Within r2SCAN+rVV10, a bulk BaTiO$_3$ crystal with tetragonal P4mm symmetry (at -1% biaxial strain in its (001) plane) (remark: not checked against measurements) is found to have an edge a of its 5-atom cell of 3.926 Å, an edge b of its 5-atom cell of 3.926 Å and an edge c of its 5-atom cell of 4.118 Å.